Calculated properties

At the r2SCAN+rVV10 level, the etch step (*Si)SiF3 + Cl(g) → *Si• + SiClF3(g) (Cl• breaking the last Si-Si back bond; once the site has reacted with 2 F2) on Si(111), with one F on each top Si atom (1.15 nm² cell) (remark: not checked against measurements; an adsorbed atom starts beneath the surface; its electronic state is in doubt) shows a reaction energy of the product desorption step of 0.40 eV.
At the HSE06-D3(BJ)//r2SCAN+rVV10 level, the etch step *YF3 + *O + HF(g) + H2O(g) → *YF3-F + *O-H + H2O(g) (HF splitting its H-F bond over YF3 and O, with H2O as the proton's relay) on fluorinated bixbyite Y₂O₃(111) at 9.3 F/nm² (1.94 nm² cell) (remark: not checked against measurements; a better way to the gas may need less; the surface has many forms, and lower ones may exist) shows an energy required to desorb the volatile reaction product of 0.83 eV.
At the HSE06-D3(BJ)//r2SCAN+rVV10 with a CCSD(T) cluster correction level, the etch step (*O)3Si(OH) + HF(g) + HF(g) → (*O)2SiF(OH) + *OH + HF(g) (HF breaking the Si-O back bond, with a second HF as the proton's relay) on α-SiO₂ (quartz) (10-10) with 7.6 vicinal Si–OH per nm² (1.31 nm² cell) (remark: not checked against measurements; a better way to the gas may need less) shows an energy required to desorb the volatile reaction product of 0.68 eV.
At the r2SCAN+rVV10 level, the ligand transfer F* + Hhfac → hfac* + HF, which hands hfac to a top Al atom (originally bonded to 5 F) on (11-20) facet of α-AlF₃ (1.39 nm² cell) (remark: not checked against measurements; includes a rearrangement after desorption) shows a reaction energy of the product desorption step of -0.38 eV.